DFT results

r2SCAN gives an O atom (bonded to 3 In and 1 Ga at 1.85 to 2.40 Å) in a-In–Ga–Zn–O with cation ratio In:Ga:Zn = 5:1:3 (defect-free, melt-quenched sample 1) (remark: such values missed their lab check; a learned potential made the glass) a quadrupole coupling C_Q of ¹⁷O of 2.57 MHz and a field-gradient asymmetry η of 0.24.